Simulation summary

Task: estimate the DD-PBE0 on HSE06 geometries result for a cadmium-on-gallium substitution complexed with a tin-on-gallium substitution in gallium(III) nitride (GaN) (Q = +1, S = 1/2, point group ~Cs).
Answer: net spin on all the Cd atoms 0.04 electrons, net spin on all the Ga atoms -0.03 electrons, net spin on all the N atoms 0.98 electrons and net spin on all the Sn atoms 0.00 electrons